Calculated properties

At the r²SCAN+rVV10 level, C3H4N2OS [P21/c] shows a mean C Bader volume of 6.8 Å³, a mean H Bader volume of 3.9 Å³, a mean O Bader volume of 16.9 Å³, a mean N Bader volume of 16.7 Å³ and a mean S Bader volume of 24.2 Å³.

According to r²SCAN+rVV10, C12H12Cl2CuN2O10 [P-1] has a mean N Bader volume of 13.1 Å³, a mean H Bader volume of 4.5 Å³, a mean Cu Bader volume of 9.8 Å³, a mean C Bader volume of 10.2 Å³, a mean O Bader volume of 16.5 Å³ and a mean Cl Bader volume of 5.5 Å³.

At the r²SCAN+U level, Rb3Mn4F12 [#229] shows a mean Rb Bader volume of 21.8 Å³, a mean Mn Bader volume of 9.2 Å³ and a mean F Bader volume of 14.5 Å³.

At the DFT-r2SCAN level, Zr5SnSi2 [I4/mcm] shows a mean Zr Bader volume of 17.3 Å³, a mean Sn Bader volume of 31.2 Å³ and a mean Si Bader volume of 22.5 Å³.

At the DFT-r2SCAN level, Sr2Pt8As [#38] shows a mean Sr Bader volume of 16.9 Å³, a mean Pt Bader volume of 20.0 Å³ and a mean As Bader volume of 15.7 Å³.

According to DFT-r2SCAN, La8Co2Pt3 [#12] has a mean La Bader volume of 31.3 Å³, a mean Co Bader volume of 26.7 Å³ and a mean Pt Bader volume of 33.8 Å³.

According to DFT-r2SCAN, Sc5Cu [C2/m] has a mean Sc Bader volume of 19.7 Å³ and a mean Cu Bader volume of 29.6 Å³.

According to DFT-r2SCAN, CaAg2ZnIn [#44] has a mean Ca Bader volume of 15.2 Å³, a mean Ag Bader volume of 24.7 Å³, a mean Zn Bader volume of 20.2 Å³ and a mean In Bader volume of 24.0 Å³.

According to DFT-r2SCAN, YPtGe2 [#71] has a mean Y Bader volume of 15.6 Å³, a mean Pt Bader volume of 23.5 Å³ and a mean Ge Bader volume of 19.1 Å³.

At the DFT-r2SCAN level, Zr2N [#166] shows a mean Zr Bader volume of 18.3 Å³ and a mean N Bader volume of 12.6 Å³.

According to r²SCAN+U, CoInGaO4 [#74] has a mean Co Bader volume of 9.0 Å³, a mean In Bader volume of 10.8 Å³, a mean Ga Bader volume of 9.2 Å³ and a mean O Bader volume of 12.7 Å³.

At the r²SCAN+rVV10 level, KLiZrTe3 [#11] shows a mean K Bader volume of 22.5 Å³, a mean Li Bader volume of 3.8 Å³, a mean Zr Bader volume of 15.3 Å³ and a mean Te Bader volume of 48.2 Å³.